DFT results

GeB₄O₇ [Pmn2₁, no. 31], holes in the valence band; r2SCAN+SOC; thermopower at 900 K for a doping level of 1e+18 cm⁻³ 778 μV K⁻¹; thermopower at 900 K for a doping level of 1e+19 cm⁻³ 579 μV K⁻¹; thermopower at 900 K for a doping level of 1e+20 cm⁻³ 383 μV K⁻¹; thermopower at 900 K for a doping level of 1e+21 cm⁻³ 202 μV K⁻¹
marcasite-type FeP₂ [Pnnm, no. 58], holes in the valence band; HSE06+SOC; thermopower at 900 K for a doping level of 1e+18 cm⁻³ 772 μV K⁻¹; thermopower at 900 K for a doping level of 1e+19 cm⁻³ 574 μV K⁻¹; thermopower at 900 K for a doping level of 1e+20 cm⁻³ 379 μV K⁻¹; thermopower at 900 K for a doping level of 1e+21 cm⁻³ 201 μV K⁻¹
PbS₂ [Pa3̄, no. 205], electron carriers; r2SCAN+SOC (remark: The undoped crystal's own electrons and holes change the coefficient by 10 μV/K or more up to 10¹⁸ per cm³ at 600 K and up to 10¹⁹ at 900 K, and the second set's often at heavier doping and lower temperature too. Those values, of which some even have their sign reversed, hang on the gap, and on giving electrons and holes the same relaxation time. r2SCAN usually makes a gap too narrow. HSE06 gives these bands a gap of 1.00 eV); thermopower at 900 K for a doping level of 1e+18 cm⁻³ 260 μV K⁻¹; thermopower at 900 K for a doping level of 1e+19 cm⁻³ -328 μV K⁻¹; thermopower at 900 K for a doping level of 1e+20 cm⁻³ -384 μV K⁻¹; thermopower at 900 K for a doping level of 1e+21 cm⁻³ -190 μV K⁻¹
ScLiS₂ [R3̄m, no. 166], holes in the valence band; HSE06+SOC; thermopower at 900 K for a doping level of 1e+18 cm⁻³ 739 μV K⁻¹; thermopower at 900 K for a doping level of 1e+19 cm⁻³ 541 μV K⁻¹; thermopower at 900 K for a doping level of 1e+20 cm⁻³ 344 μV K⁻¹; thermopower at 900 K for a doping level of 1e+21 cm⁻³ 158 μV K⁻¹
Cd₄NaP₃ [R3̄m, no. 166], holes in the valence band; r2SCAN+SOC (remark: The undoped crystal's own electrons and holes change the coefficient by 10 μV/K or more up to 10¹⁸ per cm³ at 600 K and up to 10¹⁹ at 900 K, and the second set's often at heavier doping and lower temperature too. Those values, of which some even have their sign reversed, hang on the gap, and on giving electrons and holes the same relaxation time. r2SCAN usually makes a gap too narrow. HSE06 gives these bands a gap of 0.65 eV); thermopower at 900 K for a doping level of 1e+18 cm⁻³ -132 μV K⁻¹; thermopower at 900 K for a doping level of 1e+19 cm⁻³ 269 μV K⁻¹; thermopower at 900 K for a doping level of 1e+20 cm⁻³ 246 μV K⁻¹; thermopower at 900 K for a doping level of 1e+21 cm⁻³ 108 μV K⁻¹
YOF [Pnma, no. 62], electron carriers; r2SCAN+SOC; thermopower at 900 K for a doping level of 1e+18 cm⁻³ -722 μV K⁻¹; thermopower at 900 K for a doping level of 1e+19 cm⁻³ -525 μV K⁻¹; thermopower at 900 K for a doping level of 1e+20 cm⁻³ -340 μV K⁻¹; thermopower at 900 K for a doping level of 1e+21 cm⁻³ -199 μV K⁻¹
Ta₂Bi₄O₁₁ [P1̄, no. 2], electron carriers; r2SCAN+SOC; thermopower at 900 K for a doping level of 1e+18 cm⁻³ -760 μV K⁻¹; thermopower at 900 K for a doping level of 1e+19 cm⁻³ -562 μV K⁻¹; thermopower at 900 K for a doping level of 1e+20 cm⁻³ -364 μV K⁻¹; thermopower at 900 K for a doping level of 1e+21 cm⁻³ -172 μV K⁻¹
beta-FeP₄ [C2/c, no. 15], holes in the valence band; r2SCAN+SOC (remark: The undoped crystal's own electrons and holes change the coefficient by 10 μV/K or more up to 10¹⁸ per cm³ at 900 K, and the second set's often at heavier doping and lower temperature too. Those values hang on the gap, and on giving electrons and holes the same relaxation time. r2SCAN usually makes a gap too narrow); thermopower at 900 K for a doping level of 1e+18 cm⁻³ 402 μV K⁻¹; thermopower at 900 K for a doping level of 1e+19 cm⁻³ 531 μV K⁻¹; thermopower at 900 K for a doping level of 1e+20 cm⁻³ 340 μV K⁻¹; thermopower at 900 K for a doping level of 1e+21 cm⁻³ 150 μV K⁻¹